CaAgO₂ (Cmme), +2.4% uniaxial strain along [001] | PBE | D(E) averaged from about 0.2 eV below to about 0.2 eV above E_F 0.185 states/eV per atom
RuIr (P-6m2) | PBEsol (remark: doubtful) | D(E) averaged from about 0.2 eV below to about 0.2 eV above E_F 0.914 states/eV per atom
TiSi (Cmmm), -3.6% uniaxial strain along [001], other dimensions held | PBEsol | D(E) averaged from about 0.2 eV below to about 0.2 eV above E_F 0.566 states/eV per atom | mean Fermi velocity ⟨v_F⟩ 4.625 10⁵ m/s | elastic strain energy 16.71 meV per atom | applied uniaxial stress (σ > 0 for tension) -10.41 GPa
A15 Mo3Ga (Pm-3n), at 1.5 GPa | WC | D(E) averaged from about 0.2 eV below to about 0.2 eV above E_F 0.467 states/eV per atom
TaMoN₂ (P6̄m2), at 6 GPa | BLYP | D(E) averaged from about 0.2 eV below to about 0.2 eV above E_F 0.438 states/eV per atom
PbSi (I4̄m2), on the lattice of PbGa | PBEsol | D(E) averaged from about 0.2 eV below to about 0.2 eV above E_F 0.553 states/eV per atom | mean Fermi velocity ⟨v_F⟩ 10.78 10⁵ m/s
MnFeTe2, sheet, -2% uniaxial strain in its plane, at right angles to a shortest lattice vector | PBE | D(E) averaged from about 0.2 eV below to about 0.2 eV above E_F 0.598 states/eV per atom | spin polarisation near the Fermi level 51.16 % | maximum spin magnetic moment on a single atom 2.006 Bohr magnetons
W₄Mo (R3̄m) | PBE | D(E) averaged from about 0.2 eV below to about 0.2 eV above E_F 0.490 states/eV per atom